First-principles data

Compound, Symmetry, System, Theory, Remark, Electron effective mass m* [m₀], observed
Rb3NbO4, I-42m, +4.5% biaxial strain in the (100) plane, SCAN+rVV10, -, 0.60, -
C6H7NO3, P2_1/m, -, r2SCAN+D3(BJ), -, 2.78, -
MgGe2O5, Cmcm, -, r2SCAN, -, 0.32, -
Pb3As2O8, C2/m, -, TM, -, 0.82, -
ZrSnSe2S2, P-4, at 1.5 GPa, rSCAN, -, 0.61, -
Ti2PtNiGe2, R3m, -, SCAN, -, 2.34, -
Cu2HgTiS4, I-42m, +1.5% uniaxial strain along [100], WC, -, 0.67, -
NiCO3 (nickel carbonate), R-3c, +2% uniaxial strain along [1-100], PBEsol, not the ground state; doubtful, 2.46, -
C5FeO5, C2/c, at 0.5 GPa, r2SCAN+D3(BJ), -, 3.71, -
Sn2SeTe, -, "2D sheet, -1% biaxial strain in its plane", HSE12s, -, 0.14, -
BaSr2Mg3O6, C2, +3% shear strain between [100] and [010], HSE12s, -, 0.43, -
orthorhombic potassium niobate, -, +3% shear strain between [001] and [100], r2SCAN, "doubtful: the cells may differ in a second way, such as a distortion that only some of them made, so their differences needn't come from the stated change", 0.58, -
CaBi2O6, P-31m, -1% biaxial strain in the (10-10) plane, r2SCAN, -, 0.36, -
GeS2, P42/nmc, at 4 GPa, LDA, -, 0.20, -
LaPS, Pnma, "+3% uniaxial strain along [100], other dimensions held", PBEsol, doubtful: the gap is so narrow that the bands may be inverted, 0.33, -
HgZn2SeTe2, P3m1, -, TASK, -, 0.11, -
Mg2TaN3, C2/c, -, PBEsol, -, 0.57, -
KGaPbS4, I-4, -, SCAN, -, 0.76, -
NaHCl2, Pnnm, -, TASK, doubtful, 1.97, -
ZrTeBrI, R3m, -, r2SCAN+rVV10+SOC, doubtful, 1.79, -
HfPt2S6, C2/m, -, rev-vdW-DF2, -, 0.58, -
PdSe2Br6, P-1, -, SCAN+rVV10, -, 1.50, -
BeMnTe2, I-42d, -, PBEsol, doubtful: two programs disagree under PBEsol, 1.37, -
cinnabar-type mercury selenide, -, -, rev-vdW-DF2, -, 1.21, HgSe (F-43m): electron mass = 0.03 m_e (density-of-states)
NaBrF2, R-3m, at 15 GPa, HSE06, -, 0.69, -
Cs2Ge2Se5, P2_1/c, -, PBEsol+D3, -, 0.43, -
C14H14NiO16, P-1, -, rVV10, -, 2.69, -
CaTiCl5, C2/c, -, r2SCAN, doubtful, 3.42, -
Be8CoIrAl2, P-4m2, -, r2SCAN, doubtful, 0.37, -
C6Br6, P2_1/c, on the lattice of C6I6, rVV10, -, 0.60, -
In3Ga5P5As3, Pmm2, -, LAK, -, 0.12, -
Na3BiAs6Se12, P-3, -, r2SCAN, -, 0.30, -